Compound; Case; Functional; Result
gas-phase Ir(hfac)(CO)2 + Si2H6 oxidative addition yielding Ir(SiH3)2(hfac)(CO)2; hfac: hexafluoroacetylacetonate; ωB97X-D3(BJ); "molar activation entropy from infinitely separated reactants along the singlet reaction path at 1 bar and 298 K -172.9 J/(mol K); ZPVE term in the enthalpy barrier for the singlet channel with respect to infinitely separated reactants 4.3 kJ mol⁻¹"
reaction of Ta(NH2)2I3 with NH3 to form Ta(NH2)3I2 and HI in the gas phase; -; ωB97X-D3(BJ); "molar activation entropy from infinitely separated reactants along the singlet reaction path at 1 bar and 298 K -152.8 J/(mol K); ZPVE term in the enthalpy barrier for the singlet channel with respect to infinitely separated reactants -9.4 kJ mol⁻¹"
the gas-phase abstraction Cu(iPr-amd) + O → Cu(CH3CH(CH3)NC(CH2)NCH(CH3)CH3) + OH; iPr-amd: N,N'-diisopropylacetamidinate; ωB97X-D3(BJ); "entropy of activation along the spin-triplet route from free reactants at 298 K (1 bar standard state) -133.9 J/(mol K); ZPE correction to ΔH‡ (triplet surface, relative to separated reactants) -11.4 kJ mol⁻¹"
gas-phase oxidative addition of SiH2Cl2 to Cu(acac) to form CuH(SiHCl2)(acac); acac: acetylacetonate; ωB97X-D3(BJ); "entropy of activation along the spin-triplet route from free reactants at 298 K (1 bar standard state) -162.4 J/(mol K); ZPE correction to ΔH‡ (triplet surface, relative to separated reactants) -1.9 kJ mol⁻¹"
reaction of AlH(CH3)I with HI to form AlHI2 and CH4 in the gas phase; -; ωB97X-D3(BJ); "molar activation entropy from infinitely separated reactants along the singlet reaction path at 1 bar and 298 K -149.4 J/(mol K); ZPVE term in the enthalpy barrier for the singlet channel with respect to infinitely separated reactants 2.3 kJ mol⁻¹"
addition reaction OsO4 + SiH2Cl2 → OsO3(SiH2ClO)Cl in the gas phase; -; ωB97X-D3(BJ); "molar activation entropy from infinitely separated reactants along the singlet reaction path at 1 bar and 298 K -158.2 J/(mol K); ZPVE term in the enthalpy barrier for the singlet channel with respect to infinitely separated reactants 3.8 kJ mol⁻¹"
abstraction VCl4(g) + CH3(g) → VCl3(g) + CH3Cl(g); -; ωB97X-D3(BJ); "entropy of activation along the spin-triplet route from free reactants at 298 K (1 bar standard state) -105.9 J/(mol K); ZPE correction to ΔH‡ (triplet surface, relative to separated reactants) 6.7 kJ mol⁻¹"
the gas-phase protolysis SiClF2CH3 + HF → SiClF3 + CH4; -; ωB97X-D3(BJ); "molar activation entropy from infinitely separated reactants along the singlet reaction path at 1 bar and 298 K -150.1 J/(mol K); ZPVE term in the enthalpy barrier for the singlet channel with respect to infinitely separated reactants -0.4 kJ mol⁻¹"
the gas-phase addition WO2Cl2 + SiH3N(CH3)2 → WO(N(CH3)2)(SiH3O)Cl2; -; ωB97X-D3(BJ); "molar activation entropy from infinitely separated reactants along the singlet reaction path at 1 bar and 298 K -209.6 J/(mol K); ZPVE term in the enthalpy barrier for the singlet channel with respect to infinitely separated reactants 9.1 kJ mol⁻¹"
reaction of TiBr2Cl2 with HCl to form TiBrCl3 and HBr in the gas phase; -; ωB97X-D3(BJ); "molar activation entropy from infinitely separated reactants along the singlet reaction path at 1 bar and 298 K -138.1 J/(mol K); ZPVE term in the enthalpy barrier for the singlet channel with respect to infinitely separated reactants -3.8 kJ mol⁻¹"